Calculated properties

At the DFT-r2SCAN level, polar orthorhombic (Pca21) ZrO2 with La on 6.25% of the cation sites and Cl on 3.12% of the anion sites (stress-free, one quasi-random Zr30La2O62Cl2 cell) (remark: not checked against measurements) shows an average ion-clamped dielectric constant ε$_∞$ of 5.05.

According to DFT-PBEsol, monoclinic (P21/c) Hf0.75Zr0.25O2 with Mg on 3.12% of the cation sites and compensating vacancies on 1.56% of the O sites (stress-free, one quasi-random Hf23Zr8MgO63 cell) (remark: not checked against measurements) has an average ion-clamped dielectric constant ε$_∞$ of 4.96.

At the DFT-r2SCAN level, polar o-ZrO$_2$ co-doped on the cation sublattice with Ba (3.12%) and W (3.12%) (fully relaxed, single Zr$_{30}$BaWO$_{64}$ SQS) (remark: not checked against measurements) shows an average ion-clamped dielectric constant ε$_∞$ of 5.07.

According to DFT-PBEsol, monoclinic (P21/c) HfO2 with Tm on 6.25% of the cation sites and compensating vacancies on 1.56% of the O sites (stress-free, one quasi-random Hf30Tm2O63 cell) (remark: not checked against measurements) has an average ion-clamped dielectric constant ε$_∞$ of 4.89.

At the DFT-PBEsol level, scandium and phosphorus co-doped HfO$_2$, monoclinic P21/c polymorph, 3.12% and 3.12% of cation sites respectively (fully relaxed, single Hf$_{30}$ScPO$_{64}$ SQS) (remark: not checked against measurements) shows an average ion-clamped dielectric constant ε$_∞$ of 4.84.

At the DFT-r2SCAN level, Hf$_{0.5}$Zr$_{0.5}$O$_2$ in the tetragonal P42/nmc structure with Ga replacing 3.12% of the cations and F replacing 1.56% of the anions (fully relaxed, single Zr$_{16}$Hf$_{15}$GaO$_{63}$F SQS) (remark: not checked against measurements; the tetragonal cell is distorted, and is tetragonal only on average) shows an average ion-clamped dielectric constant ε$_∞$ of 4.80.

At the DFT-PBEsol level, monoclinic (P21/c) HfO2 with Ga on 9.38% of the cation sites and V on 9.38% of the cation sites (stress-free, one quasi-random Hf26Ga3V3O64 cell) (remark: not checked against measurements) shows an average ion-clamped dielectric constant ε$_∞$ of 5.29.

According to DFT (LDA), polar o-ZrO$_2$ co-doped on the cation sublattice with Ga (3.12%) and V (3.12%) (fully relaxed, single Zr$_{30}$GaVO$_{64}$ SQS) (remark: not checked against measurements) has an average ion-clamped dielectric constant ε$_∞$ of 5.61.

At the DFT (LDA) level, Al+Ta co-substituted Hf$_{0.5}$Zr$_{0.5}$O$_2$ with the tetragonal P42/nmc structure (cation-site fractions: 6.25% Al, 6.25% Ta) (lattice-matched to the polar phase's (001) plane under 0% biaxial strain, own minimum-energy orientation, cation disorder from a single Hf$_{14}$Zr$_{14}$Al$_2$Ta$_2$O$_{64}$ SQS) (remark: not checked against measurements; the tetragonal cell is distorted, and is tetragonal only on average) shows an average ion-clamped dielectric constant ε$_∞$ of 5.27.

At the DFT (LDA) level, tetragonal (P42/nmc) HfO2 with Tb on 6.25% of the cation sites and compensating vacancies on 1.56% of the O sites (stress-free, one quasi-random Hf30Tb2O63 cell) (remark: not checked against measurements) shows an average ion-clamped dielectric constant ε$_∞$ of 5.17.

At the DFT-r2SCAN level, calcium and molybdenum co-doped HfO$_2$, monoclinic P21/c polymorph, 3.12% and 3.12% of cation sites respectively (fully relaxed, single Hf$_{30}$CaMoO$_{64}$ SQS) (remark: not checked against measurements) shows an average ion-clamped dielectric constant ε$_∞$ of 4.66.

According to r2SCAN+rVV10, tetragonal (P42/nmc) HfO2 with Lu on 6.25% of the cation sites and compensating vacancies on 1.56% of the O sites (clamped to the polar phase's (111) plane at -2% biaxial strain, in its own lowest orientation, one quasi-random Hf30Lu2O63 cell) (remark: not checked against measurements; the tetragonal cell is distorted, and is tetragonal only on average) has an average ion-clamped dielectric constant ε$_∞$ of 4.65.